Simulation summary

W2NbAl5 (I4/mmm)
functional: RPA@r²SCAN
E_f: -0.1 eV atom⁻¹

Mn5Ir4 (#139)
functional: LDA
remark: not the ground state; doubtful
mean density of states in a window of roughly ±0.2 eV centred on E_F: 0.978 states/eV per atom
spin polarisation near the Fermi level: 6.65 %
largest on-site spin moment: 2.260 μ_B

Ca2BiPO6 (#36)
functional: HSE06
cell parameter a: 8.798 Å
b: 11.93 Å
lattice constant c: 5.454 Å
crystal density: 4.827 g/cc
mean NN distance: 1.880 Å

LaY4AlO9 (Cm)
functional: SCAN
remark: doubtful
hole effective mass (harmonic mean over directions): 1.935 m0